Calculated properties

LDA on r²SCAN+rVV10 geometries gives a polar o-phase (Pca21) HfO$_2$ (111) film with 6 layers of metal ions and vacuum on both sides (polar axis ∥ c, per 1×2 cell (90 Å²): 2 adsorbed OH⁻ (+P face), 2 adsorbed H⁺ (−P face), 1 Si_Hf (outermost cation layer, −P face)) (remark: not checked against measurements) an E$_{sol}$ (α-cristobalite in, m-HfO$_2$ out) of 0.785 eV per Si.
LDA on r²SCAN+rVV10 geometries predicts that a free-standing (001) film of 6 cation layers cut from monoclinic (P21/c) ZrO2 (2×1 cell, bare, doped with 1 Si for Zr per 54 Å² cell, dopants in the middle layers) (remark: not checked against measurements; the doped film is only metastable) has an E$_{sol}$ (α-cristobalite in, m-ZrO$_2$ out) of 1.178 eV per Si and an absolute change in vacuum-level offset upon doping of 0.01 eV.